Calculated properties

## an extra Cu atom in fluorosilicate glass (SiOF) with 7% F, charge -1, Fermi level at mid-gap, mean over cells' lowest sites
HSE06 on r²SCAN geometries results
remark: not checked against measurements; the glass is a bond-switching model
E_sol (ref. free Cu atom): 1.86 eV

## Al₃Sc (scandium trialuminide) in Pm3̄m, no. 221, Cu_Al, rich limits set by the pure elements or spontaneous vacancies, ignoring other compounds
r2SCAN results
remark: not checked against measurements
defect formation energy of dissolved Cu, Al-rich chemical potentials, bulk Cu reference: 0.08 eV
defect formation energy of dissolved Cu, Sc-rich chemical potentials, bulk Cu reference: -0.57 eV

## single Sb atom inserted into an amorphous SiCN:H network with 39 at.% H, charge +1, Fermi level at mid-gap, mean over cells' lowest sites
PBEsol on r²SCAN geometries results
remark: not checked against measurements; the glass is a bond-switching model; the glass settled further in some cells
incorporation energy with respect to bulk Sb: 2.25 eV
E_sol (ref. free Sb atom): -0.85 eV

## interstitial Na in amorphous Ta₄N₅, relaxed from the largest voids, mean over sites
r2SCAN results
remark: not checked against measurements; a learned potential made the glass; the glass settled further at some sites
incorporation energy with respect to bulk Na: 0.05 eV

## single Ir atom inserted into an amorphous SiCN:H network with 39 at.% H, charge +3, Fermi level at mid-gap, mean over cells' lowest sites
r²SCAN+rVV10 on r²SCAN geometries results
remark: not checked against measurements; the glass is a bond-switching model; the glass settled further in some cells
incorporation energy with respect to bulk Ir: 7.15 eV
E_sol (ref. free Ir atom): -0.43 eV

## amorphous AlN network, one Ne atom, at one cell's lowest site, centred 2.05 Å from the nearest atom of the undisturbed glass, closest contact Ne to N 2.55 Å
r²SCAN on r²SCAN+rVV10 geometries results
remark: not checked against measurements; a learned potential made the glass; bonds of the glass change
gas insertion energy E_ins (w.r.t. the free gas, negative for binding): 0.76 eV

## TiSi (titanium monosilicide) in Pnma, no. 62, oxygen trapped by the silicon vacancy, O next to 5 Ti, including the vacancy's formation, O taken from H2O with release of H2, removed Si referred to the pure element
r2SCAN results
remark: not checked against measurements
solution energy without ZPE correction: 0.79 eV
ZPE-corrected solution energy: 0.56 eV

## NiSi (nickel monosilicide) in Pnma, no. 62, In_Ni, rich limits set by the pure elements or spontaneous vacancies, ignoring other compounds
PBEsol on r²SCAN geometries results
remark: not checked against measurements
defect formation energy of dissolved In, Ni-rich chemical potentials, bulk In reference: 3.98 eV
defect formation energy of dissolved In, Si-rich chemical potentials, bulk In reference: 2.80 eV